Simulation summary

Crystal & System & Functional & Remark & Result \\
\hline
the gas-phase dissociative ionization e⁻ + MoO(Me-amd) → MoO⁺ + Me-amd + 2 e⁻ & Me-amd: N,N'-dimethylacetamidinato & PBE0-D3(BJ)//ωB97X-D3(BJ) & not checked against measurements; a ground state's spin is unsure & thermochemical threshold energy at 0 K 12.12 eV \\
CH₂CHCH_ad → CH₂CHC_ad + H_ad on PtSi (011) (Si-terminated, axes b < a < c) & - & r2SCAN+rVV10//rev-vdW-DF2 & not checked against measurements & reaction energy (each species adsorbed separately) 1.02 eV \\
amorphous SiO₂ with 4.1 OH groups/nm² & N atom (in a molecule with no bond to the surface; bonded to 2 C; accepting an H bond from O) of intact adsorbed imidazole, adsorbed at a surface density of 0.69 × 10¹⁴ per cm² & r2SCAN+rVV10 & one small patch, and a learned potential made the glass; the surface is metastable, as it has a lower form & shortest bond length N-C 1.32 Å; longest bond length N-C 1.38 Å; hydrogen-bond length from H to its acceptor (accepted from O) 1.60 Å; height above the adsorbate-free surface's top heavy atom -0.4 Å \\
c-Si & H-Fe pair (Hᵢ–Feᵢ), charge +1, spin 1, about Cs symmetry, nucleus: Si with 1 H at 1.64 Å, 4 Si at 2.36 to 2.55 Å and 1 Fe at 2.44 Å, 2.44 Å from the atom with the most spin & DD-PBE0 on HSE06 geometries & the isotropic part lacks core polarization & isotropic ²⁹Si hyperfine coupling a 19.2 MHz; axial ²⁹Si hyperfine coupling b (A∥ = a + 2b) -2.25 MHz \\